First-principles data

Crystal  Space group  System  Theory  Remark  Result  observed
Sc2Pd2Sn  R-3m, rhombohedral  -  rMS-RPBEl  -  density of electronic states g(E) within roughly 0.2 eV on either side of the Fermi level 0.229 states/eV per atom  -
RuRhZnSn  F-43m, cubic  -  LDA  -  density of electronic states g(E) within roughly 0.2 eV on either side of the Fermi level 0.310 states/eV per atom; average Fermi velocity 7.317 10⁵ m/s  -
FeCoZn  I4mm, tetragonal  -  PBEsol  -  density of electronic states g(E) within roughly 0.2 eV on either side of the Fermi level 0.801 states/eV per atom; average Fermi velocity 2.906 10⁵ m/s; electron spin polarization in an energy window around E_F -48.94 %; G_Hill 60.63 GPa; VRH-averaged elastic modulus E 161.8 GPa; C11 185.7 GPa  -
ordered Hf0.5Ti0.5Ni  -  slab cut parallel to the (11-20) plane, approximately 8 Å thick, indexed in the ordered unit cell, with Pt on the outermost Ni sites  HSE06  -  calculated E_gap 0.00 eV  -
ReO3  P6/mmm  -  r2SCAN  -  density of electronic states g(E) within roughly 0.2 eV on either side of the Fermi level 0.192 states/eV per atom; average Fermi velocity 7.595 10⁵ m/s  -
Ga5Al2As4Sb3  P1, triclinic  neutral Sb_Al defect (next to 3 As and 1 Sb), supercell size: 42 atoms  PBEsol  doubtful  total magnetization of the cell 0.346 Bohr magnetons; maximum atom-resolved spin moment 0.046 Bohr magnetons  -
SrYAuSe3  Cmcm, orthorhombic  Lu_Y defect, dopant: Lu, 25%  r2SCAN+D3(BJ)  -  calculated largest energy gap near the Fermi level 1.596 eV; calculated E_LUMO − E_HOMO 1.596 eV  -
V5IrGa2  I4/mmm, tetragonal  -  HSEsol  -  density of electronic states g(E) within roughly 0.4 eV on either side of the Fermi level 0.660 states/eV per atom  -
MgZr3Pt2PdAl2 (110) surface  Amm2, orthorhombic  6.9 Å slab  PBEsol  -  surface energy 1.93 J/m²  -
cubic ZrN (110) surface  -  9.7 Å slab  MVS  -  work function Φ 2.34 eV  ZrN (Fm-3m): work function 3.9 eV
NbCuTe2  P21/m  (001) surface, 20.6 Å film  PBEsol  -  surface energy 0.61 J/m²  -
PdPtAg2O4  P2/m, monoclinic  -  MACE-MPA-0 (machine-learned potential)  -  formation energy -0.44 eV per atom  -
Sr3Zn6Al3SiGe2  C2, monoclinic  -  r2SCAN  -  mean nearest-neighbour (NN) distance of silicon for a coordination number of 5 2.579 Å; mean nearest-neighbour (NN) distance of germanium for a coordination number of 5 2.625 Å  -
K4AsP3H4  P1, triclinic  -  PET-MAD-S 1.6 (machine-learned potential)  -  transverse elastic wave velocity in the polycrystal 1.686 km/s; Debye temperature from elastic constants 189.3 K  -
CsVI3 (10-10) surface  P63/mmc, hexagonal  13.8 Å slab  HSE12  not the ground state  maximum atom-resolved spin moment 2.820 Bohr magnetons  -
Ni5Si (001) surface  Pmmn, orthorhombic  9.8 Å slab  r2SCAN+rVV10  -  density of electronic states g(E) within roughly 0.2 eV on either side of the Fermi level 0.929 states/eV per atom; electron spin polarization in an energy window around E_F -45.21 %; maximum atom-resolved spin moment 0.632 Bohr magnetons  -
InCrO2  R-3m, rhombohedral  -  HSE06  -  density of electronic states g(E) within roughly 0.4 eV on either side of the Fermi level 0.023 states/eV per atom; electron spin polarization in an energy window around E_F 2.53 %; maximum atom-resolved spin moment 2.636 Bohr magnetons  -
NbRh2Al (110) surface  P4/mmm, tetragonal  4.1 Å slab  r2SCAN  -  work function Φ 4.48 eV  -
CrAl  Pnma  neutral Cr vacancy (next to 8 Al and 6 Cr), 32-atom cell, Al-rich  PBEsol  doubtful  ΔE_f 0.86 eV  -
BeO  P63/m  (0001) surface, 8.3 Å film  LDA  -  ionization potential 7.71 eV  -
Be2GeSiAs3P  P1  -  MACE-MPA-0+D3(BJ) (machine-learned potential)  -  formation energy -0.21 eV per atom  -
Cd3STe2 (11-20) surface  P3m1, trigonal  6.6 Å slab  WC  -  EA 3.71 eV  -
Sc4FeRh3  I4/mmm, tetragonal  neutral V_Rh defect (site 1 of 2), vs. pure elements, 32 atoms/cell  r2SCAN  -  ΔE_f 3.18 eV  -
ZrPtSi  P63mc, hexagonal  neutral V_Si defect, supercell size: 36 atoms  r2SCAN  -  average outward breathing displacement of the defect's nearest neighbours -0.025 Å; largest displacement of a host atom 0.158 Å  -
Ba6Ga5N  R-3c, rhombohedral  -  r2SCAN-L  doubtful: it includes the strain energy of another functional's geometry  formation energy -0.55 eV per atom  -
LuPt2Si2  P4/nmm, tetragonal  neutral Lu_i defect, vs. pure elements, 30 atoms/cell  r2SCAN  doubtful  ΔE_f 3.04 eV  -
Y3ZnN  Cmcm, orthorhombic  -  HSE06  -  calculated E_gap 0.00 eV  -
KBiSSe  R3m  (11-20) surface, 4.2 Å film  WC  -  ionization potential 4.49 eV  -
YF3  P-3c1  neutral F vacancy (next to 6 F and 3 Y), 24-atom cell, F-rich  HSE06  doubtful: it includes the strain energy of another functional's geometry  ΔE_f 6.36 eV  -
BaLa2SnO6 (001) surface  P21/c, monoclinic  13.1 Å slab  PBEsol  -  EA 1.16 eV  -
YbPt2  Fd-3m  Cu substituting for Pt, 1 in 16  r2SCAN  -  lattice parameter a 7.597 Å; average distance from the impurity site to the 6 nearest atoms 2.609 Å; volume change per atom -0.833 %  -
ScTe  P63/mmc, hexagonal  Pb_Sc defect, 1 in every 16 substituted  r2SCAN  -  density of electronic states g(E) within roughly 0.4 eV on either side of the Fermi level 0.644 states/eV per atom  -